First-principles data

## ThSi2-type yttrium disilicide (space group I4_1/amd), +2.4% biaxial strain parallel to (001)
r²SCAN+D3(BJ) results
calculated band gap: 0.00 eV
observed: unstrained YSi2 (phase not stated): band gap 0 eV (metallic, no gap)

## Sc4Au4Te7Se (space group R3m)
r²SCANh results
remark: doubtful
calculated band gap: 0.67 eV

## Hf4IrNi3 (space group R-3m)
hybrid DFT (HSE06) results
calculated band gap: 0.00 eV

## RuPt2CoGe2 (space group P-6m2)
DFT (r2SCAN) results
calculated band gap: 0.00 eV

## V6MnCo (space group Cmmm), +1.5% biaxial strain parallel to (010)
HISS results
calculated band gap: 0.00 eV

## Kr (space group Fm-3m)
DD-r²SCANH results
calculated band gap: 12.21 eV
observed: Kr (solid, Fm-3m): band gap 11.62 eV (4.2 K, exciton absorption series limit)

## BaCuBiS3 (space group P2_1/m)
GW (G0W0 from r²SCAN) results
calculated band gap: 1.49 eV

## Ti3TaMn4 (space group Pmmm)
vdW-DF3-opt1 results
calculated band gap: 0.00 eV